Calculated properties

[r2SCAN shifted to the HSE06 gap with spin–orbit coupling] K2BiF5 in Pnma: direct absorption onset at α = 1 μm⁻¹ = 5.62 eV, calculated E_onset − E_g = 0.11 eV, direct absorption onset at α = 10 μm⁻¹ = 5.80 eV, direct-transition absorption coefficient α(589 nm) = 0.00 per μm, ideal PCE at 0.5 μm absorber thickness (direct transitions only) = 0.0 %
[r2SCAN shifted to the HSE06 gap] orthorhombic Dy3O4Br in Cmcm (remark: 4f levels left out): direct absorption onset at α = 1 μm⁻¹ = 6.00 eV, calculated E_onset − E_g = 0.33 eV, direct absorption onset at α = 10 μm⁻¹ = 6.58 eV, direct-transition absorption coefficient α(589 nm) = 0.00 per μm, ideal PCE at 0.5 μm absorber thickness (direct transitions only) = 0.0 %
[r2SCAN+U shifted to the HSE06 gap] rhombohedral nickel iron niobium oxide (Ni2FeNbO6) in R3: direct absorption onset at α = 1 μm⁻¹ = 3.54 eV, calculated E_onset − E_g = 0.01 eV, direct absorption onset at α = 10 μm⁻¹ = 3.70 eV, direct-transition absorption coefficient α(589 nm) = 0.00 per μm, ideal PCE at 0.5 μm absorber thickness (direct transitions only) = 1.1 %
[r2SCAN+rVV10 shifted to the HSE06 gap] trigonal C6H18Cl2MnN18O4 in P3: direct absorption onset at α = 1 μm⁻¹ = 5.37 eV, calculated E_onset − E_g = 0.31 eV, direct absorption onset at α = 10 μm⁻¹ = 6.23 eV, direct-transition absorption coefficient α(589 nm) = 0.00 per μm, ideal PCE at 0.5 μm absorber thickness (direct transitions only) = 0.0 %
[r2SCAN shifted to the HSE06 gap] trigonal potassium lanthanum molybdenum oxide (KLaMo2O8) in P-3m1: direct absorption onset at α = 1 μm⁻¹ = 5.68 eV, calculated E_onset − E_g = 0.04 eV, direct absorption onset at α = 10 μm⁻¹ = 5.81 eV, direct-transition absorption coefficient α(589 nm) = 0.00 per μm, ideal PCE at 0.5 μm absorber thickness (direct transitions only) = 0.0 %
[r2SCAN shifted to the HSE06 gap] orthorhombic rubidium potassium cadmium fluoride (RbK2CdF5) in Immm: direct absorption onset at α = 1 μm⁻¹ = 7.15 eV, calculated E_onset − E_g = 0.93 eV, direct absorption onset at α = 10 μm⁻¹ = 7.82 eV, direct-transition absorption coefficient α(589 nm) = 0.00 per μm, ideal PCE at 0.5 μm absorber thickness (direct transitions only) = 0.0 %
[r2SCAN shifted to the HSE06 gap] monoclinic cesium rubidium fluoride (CsRb4F5) in C2/m: direct absorption onset at α = 1 μm⁻¹ = 7.73 eV, calculated E_onset − E_g = 0.22 eV, direct absorption onset at α = 10 μm⁻¹ = 8.61 eV, direct-transition absorption coefficient α(589 nm) = 0.00 per μm, ideal PCE at 0.5 μm absorber thickness (direct transitions only) = 0.0 %
[r2SCAN shifted to the HSE06 gap with spin–orbit coupling] K2TeCl6 in P21/c: direct absorption onset at α = 1 μm⁻¹ = 3.37 eV, calculated E_onset − E_g = 0.13 eV, direct absorption onset at α = 10 μm⁻¹ = 3.50 eV, direct-transition absorption coefficient α(589 nm) = 0.00 per μm, ideal PCE at 0.5 μm absorber thickness (direct transitions only) = 1.9 %